With ωB97M-V//ωB97X-D3(BJ), we obtain for dissociative electron attachment to gas-phase SnH2 yielding H⁻ and SnH (remark: not checked against measurements) a thermochemical threshold at 0 K of 1.82 eV.